According to HSE06, an atomically thin sheet of Ga₂SeS has an electron affinity of 3.37 eV.